Simulation summary

At the DFT-LDA level, the (001) surface of hafnium oxysulfide [P213] (5.6 Å film) shows an E_vac − E_CBM of 3.5 eV.

At the revPBE level, the (001) surface of V2NbTa2C5 [Immm] (7.7 Å film) (remark: doubtful: it includes the strain energy of another functional's geometry) shows a surface energy σ of 3.4 J/m^2.

According to DFT (PBEsol), Ba2LaPO6 [Fm-3m] has an enthalpy of formation of -2.9 eV/atom.

At the DFT (PBEsol) level, fcc copper shows a density of electronic states g(E) within roughly 0.2 eV on either side of the Fermi level of 0.296 states/eV per atom and an average Fermi velocity of 10.99 10⁵ m/s.

According to DFT (PBEsol), the (110) surface of zircon-type hafnium(IV) silicate (11.7 Å film) has an E_vac − E_CBM of 3.5 eV.

At the DFT-LDA level, the Mg_Na defect in NaCrSe2 [R-3m] (1 in 7) (remark: doubtful: the moment doesn't fit the electron count, so bands are partly filled on this k-mesh) shows a cell spin magnetic moment of 21.51 Bohr magnetons and a largest on-site spin moment of 2.800 Bohr magnetons.

At the DFT (PBEsol) level, the (010) surface of wolframite indium orthotantalate (17.4 Å film) shows an E_vac − E_CBM of 3.9 eV.

At the r2SCAN meta-GGA level, the Sn_In defect in LaCu2InO4 [P-1] (1 in 4) shows an a of 3.552 Å, a cell parameter along the b axis of 6.071 Å, a c-axis length of 6.191 Å, an average distance from the impurity site to the 6 nearest atoms of 2.123 Å and a change in cell volume per atom of -1.367 %.

At the DFT (PBE) level, the (010) surface of W2MoGe2Si4 [Imm2] (14.7 Å film) shows a density of electronic states g(E) within roughly 0.2 eV on either side of the Fermi level of 0.487 states/eV per atom.

According to r2SCAN meta-GGA, the Cd_Al defect in Ga5AlP6 [P3m1] (1 in 4) (remark: doubtful: the moment doesn't fit the electron count, so bands are partly filled on this k-mesh) has a cell spin magnetic moment of 0.556 Bohr magnetons and a largest on-site spin moment of 0.077 Bohr magnetons.

According to HSE06@PBE, the (010) surface of In2Ga2AlAs5 [Cm] (4.1 Å film) has a theoretical Eg^dir of 2.422 eV.

According to PET-MAD-S 1.6 (machine-learned potential), the (001) surface of tetragonal tungsten silicide [I4/mmm] (7.8 Å film) has a surface energy σ of 2.2 J/m^2.

At the DFT (PBEsol) level, the (100) surface of Ti5VN6 [C2/m] (12.6 Å film) shows an E_vac − EF of 3.1 eV.

At the DFT (PBEsol) level, the Na_i⁰ defect in NaBaBi [P31m] (27-atom cell) shows a greatest distance moved by any host atom of 0.515 Å.

At the PET-OMat-S (machine-learned potential) level, ordered Sn0.375Si0.625 [P-43m] shows an arithmetic mean of the Voigt and Reuss shear moduli of 37.83 GPa, a polycrystalline Young's modulus (Hill) of 94.01 GPa, a highest Gamma-point phonon wavenumber of the calculated cell of 410.1 1/cm and a mixing energy relative to Si and Sn in the Fd-3m structure of 148.4 meV per atom.

At the HSE06@PBE level, the (0001) surface of β-trisilicon tetranitride (5.8 Å film) shows a theoretical electronic band gap of 3.7 eV. Experiment gives bulk Si3N4 (amorphous) a band gap of 5.0 eV (298 K).